Simulation summary

According to r²SCAN, an O atom (bonded to 3 Ga and 1 Zn at 1.85 to 2.43 Å) in low-density a-InGaZnO<sub>4</sub> (ρ = 5.53 g/cm³) (pristine structure from quench run 7) (remark: such values missed their lab check; a learned potential made the glass) has a quadrupole coupling C_Q of ¹⁷O of 3.20 MHz and a field-gradient asymmetry η of 0.27. According to HSE06 on r²SCAN geometries, an O atom (bonded to 4 In at 2.17 to 2.53 Å) in amorphous multicomponent oxide with In, Ga and Zn cations in a mole ratio of 4:1:1 (pristine structure from quench run 1) (remark: such values missed their lab check; a learned potential made the glass) has a quadrupole coupling C_Q of ¹⁷O of 5.83 MHz. At the r²SCAN level, an O atom (bonded to 1 In, 1 Ga and 1 Zn at 1.86 to 2.15 Å) in amorphous multicomponent oxide with In, Ga and Zn cations in a mole ratio of 1:2:1 (pristine structure from quench run 2) (remark: such values missed their lab check; a learned potential made the glass) shows a quadrupole coupling C_Q of ¹⁷O of 4.91 MHz and a field-gradient asymmetry η of 0.53. According to LAK on r²SCAN geometries, an O atom (bonded to 1 In, 1 Ga and 1 Zn at 1.85 to 2.12 Å) in amorphous multicomponent oxide with In, Ga and Zn cations in a mole ratio of 1:3:6 (pristine structure from quench run 3) (remark: such values missed their lab check; a learned potential made the glass) has a quadrupole coupling C_Q of ¹⁷O of 5.27 MHz.